DFT results

Within r2SCAN, intermetallic Sc₄NiRu₂ (R-3m) is found to have a plasma energy ħω_p of 2.54 eV, a root-mean-square Fermi velocity of 3.37 ×10⁵ m/s, a ρλ of 26.8 ×10⁻¹⁶ Ω m², a ħω_p,min of 2.31 eV, a largest principal plasma frequency of 2.64 eV and a ρ_0λ along the best axis of 25.1 ×10⁻¹⁶ Ω m².
wurtzite MgTe was studied in r2SCAN+rVV10, where its density-of-states mass of conduction electrons equals 0.19 mₑ, its effective DOS N_c (T = 300 K) equals 2.2e+18 cm^-3, its E_CB2 − E_CB1 equals 0.35 eV, its effective mass (holes) equals 1.5 mₑ, its hole density-of-states effective mass equals 2.9 mₑ and its effective density of states for holes at T = 300 K equals 1.2e+20 cm^-3.